Simulation summary

hybrid DFT (HSE06) run on Al3N7Sc4 (C2/m) finished: calculated maximum gap around the Fermi energy = 1.753 eV, calculated energy gap between occupied and unoccupied states = 1.753 eV
DFT-PBEsol run on Ca3RhZn3 (P-1), neutral Zn vacancy (7-fold site), 28-atom cell, from the pure elements finished: ΔE_f = 0.61 eV